Calculated properties

## Al3.75Co0.25C3 [R-3m, rhombohedral], random-alloy phase
r2SCAN meta-GGA results
volume: 11.4 Å³/atom

## Ca5AgO6 [C2/m, monoclinic], (10-1) slab, O termination above Ca5AgO4
r2SCAN meta-GGA results
surface energy per unit area: 0.66 J/m²

## 4H-silicon carbide, nitrogen-on-carbon substitution adjacent to a silicon-site vacancy (NC–VSi)
HSE06 hybrid DFT results
remark: N_C–v_Si can rearrange into a lower defect; v_Si(-4) may not be converged; v_Si can rearrange into a lower defect
E_b (positive if bound) for N(C)^+1 + V(Si)^-4 -> (N(C)–V(Si))^-3: 3.52 eV

## tetragonal garnet calcium metagermanate, calcium-site vacancy (VCa), 16f site at (0.12, 0.0, 0.25), most favorable growth conditions for the defect
r2SCAN with HSE06 band edges results
remark: further charges may be stable
formation energy (charge +4, Fermi level at VBM): 3.52 eV
formation energy (charge +2, Fermi level at VBM): 3.07 eV
formation energy (charge +1, Fermi level at VBM): 3.64 eV
formation energy (charge 0, Fermi level at VBM): 4.58 eV
formation energy (charge -1, Fermi level at VBM): 5.61 eV
formation energy (charge -2, Fermi level at VBM): 7.71 eV

## YTixV1−xO3 (x = 0.75) [Pnma, orthorhombic], random-alloy phase
r2SCAN+U results
mean first-shell distance R for Ti–O pairs: 2.03 angstrom
mean first-shell distance R for V–O pairs: 2.10 angstrom

## plutonium oxyfluoride [P4/nmm, tetragonal], (101) slab, OF termination above Pu, from the bulk band edges
HSE06 hybrid DFT results
electron affinity: 1.23 eV

## Cd4TeSe3 [R3m, rhombohedral], interstitial tellurium (Te(i)), defect formation energy minimized over growth conditions
r2SCAN+rVV10 with HSE06 band edges results
formation energy (charge +2, Fermi level at VBM): 1.93 eV
formation energy (charge +1, Fermi level at VBM): 2.24 eV
formation energy (charge 0, Fermi level at VBM): 1.93 eV

## CdZn4Se5 [R3m, rhombohedral], selenium-site vacancy (VSe), 3a (0, 0, 0.64)
DD-RSH-CAM results
E(0/+2) - E_VBM: 0.66 eV
E_CBM - E(0/+2): 1.80 eV

## titanium dioxide-II, chlorine-on-oxygen substitution (ClO)
HSE06 hybrid DFT results
remark: further charges may be stable
E(0/+1) - E_VBM: 3.62 eV
E_CBM - E(0/+1): 0.58 eV

## Ag2GaBS4 [I-4, tetragonal], silicon-on-gallium substitution (SiGa), defect formation energy minimized over growth conditions
r2SCAN with HSE06 band edges results
defect formation energy E^f for a mid-gap Fermi level: 1.09 eV

## TiMoN2 [P4/mmm, tetragonal]
r2SCAN meta-GGA results
formation energy: -1.05 eV atom⁻¹

## johannsenite (CaMnSi2O6), (010) slab, 2 O termination above Ca
r2SCAN+U results
surface energy per unit area: 0.96 J/m²

## barium ditelluride [I4/mcm, tetragonal], (110) slab, a half layer of Te termination above Te, from the bulk band edges
HSE06 hybrid DFT results
electron affinity: 3.73 eV

## SnO2, N migration by the interstitial mechanism, rutile, charge +3
CCSD(T) embedded in RPA+ results
remark: this method missed its lab check
ΔE_m ([0 0 1] direction): 0.60 eV

## WMoSe4 [Cmm2, orthorhombic], self-trapped hole polaron
r2SCAN+rVV10 results
remark: no self-trapped carrier was found
E_ST: 0.00 eV

## Ba2PtGe [R3m, rhombohedral]
r2SCAN+rVV10 results
first-neighbor distance r(Pt–Ge): 2.58 angstrom
first-neighbor distance r(Ba–Ge): 3.32 angstrom
first-neighbor distance r(Ba–Pt): 3.32 angstrom

## PaOI [R-3m]
r2SCAN+rVV10 results
exfoliation energy (E_exf): 16.9 meV/Å^2
E_exf: 38 meV/atom
monolayer IP: 3.97 eV

## SrNi2(PO4)2 [P-1], (010) surface, ending in NiO over O, O, P and O, from the bulk band edges
r2SCAN+U results
VBM depth below vacuum: 6.90 eV

## sapphire (alumina), carbon-on-aluminum substitution adjacent to a chlorine-on-oxygen substitution (CAl–ClO)
HSE06 hybrid DFT results
remark: C_Al–Cl_O(-4) can rearrange into a lower defect; C_Al–Cl_O(-4) has rearranged away from the named sites; C_Al–Cl_O(-4) may not be converged; C_Al–Cl_O can rearrange into a lower defect; the host may rearrange around C_Al(-3); the host may rearrange around Cl_O(-1)
E_b (positive if bound) for Fermi level at the conduction band minimum: 5.77 eV

## Tb3Cu3Sb4 [I-43d, cubic], (211) slab, Sb termination above Tb, from the bulk band edges
r2SCAN meta-GGA results
remark: 4f levels left out
electron affinity: 3.79 eV

## α-GeSe [Pnma], O on Se's site, in the growth that favours it most
r2SCAN+rVV10 with HSE06 band edges results
formation energy (charge 0, Fermi level at VBM): 1.14 eV
formation energy (charge -1, Fermi level at VBM): 2.55 eV
formation energy (charge -2, Fermi level at VBM): 3.60 eV

## SrAu6In4 [P-6, hexagonal], (11-20) slab, a half layer of In termination above In and Au
r2SCAN meta-GGA results
WF: 4.24 eV

## Ca2Al2O5 [Fmmm], interstitial Al
r2SCAN with HSE06 band edges results
remark: further charges may be stable
E(+1/+3) - E_VBM: 4.35 eV
E_CBM - E(+1/+3): 0.81 eV

## UCu4Al8 [I4/mmm], (100) surface, ending in UAl4 over Al
r2SCAN meta-GGA results
WF: 3.86 eV

## NiIr [C2/m, monoclinic], (100) slab, NiIr termination above NiIr
r2SCAN meta-GGA results
WF: 5.32 eV

## MgHg3S4 [P-43m, cubic], sulfur-site vacancy (VS)
r2SCAN+rVV10 with HSE06 band edges results
E(0/+2) - E_VBM: 0.92 eV
E_CBM - E(0/+2): 0.44 eV

## MgAl2TiO6 [R3, rhombohedral], aluminum-site vacancy (VAl), 3a site (0, 0, 0.71), most favorable growth conditions for the defect
r2SCAN with HSE06 band edges results
remark: further charges may be stable
formation energy (charge 0, Fermi level at VBM): 5.79 eV
formation energy (charge -1, Fermi level at VBM): 7.07 eV
formation energy (charge -2, Fermi level at VBM): 8.44 eV
formation energy (charge -3, Fermi level at VBM): 10.53 eV

## Mg4CdS5 [I-4m2, tetragonal], fluorine-on-sulfur substitution (FS), Wyckoff 4f, x = 0, y = 0.5, z = 0.05, most favourable chemical potentials for this defect
r2SCAN with HSE06 band edges results
formation energy (charge +1, Fermi level at VBM): -0.76 eV
formation energy (charge 0, Fermi level at VBM): 1.97 eV
formation energy (charge -1, Fermi level at VBM): 4.31 eV

## YAgZrS4 [Imma, orthorhombic], (001) slab, Zr2S4 termination above Ag, from the bulk band edges
r2SCAN meta-GGA results
VBM depth below vacuum: 5.87 eV

## LuCu2O4 [I41/a], (101) surface, ending in O over LuO, from the bulk band edges
r2SCAN meta-GGA results
electron affinity: 4.80 eV

## LuCu2Si2 [I4/mmm, tetragonal], (101) slab, Cu termination above Si
r2SCAN meta-GGA results
WF: 4.84 eV

## antipolar orthorhombic hafnium oxide, interstitial hafnium (Hf(i)), defect formation energy minimized over growth conditions
r2SCAN with HSE06 band edges results
remark: further charges may be stable
defect formation energy E^f for a mid-gap Fermi level: 2.67 eV